Task: estimate the MACE-MPA-0 (machine-learned potential) result for neutral Pt_{i} in PdPt3Ca2Si4 [C222, no. 21] (vs. pure elements, 30 atoms/cell).
Answer: defect formation energy 0.7 eV

Q: What does BEEF-vdW give for neutral Vac_{Ni} (next to 3 Ir and 9 Ni) in Ni5Ir [P-62m, no. 189] (36-site supercell, μ_Ir at the Ir-rich limit) (remark: doubtful: it includes the strain energy of another functional's geometry)?
A: The defect formation energy is 1.3 eV.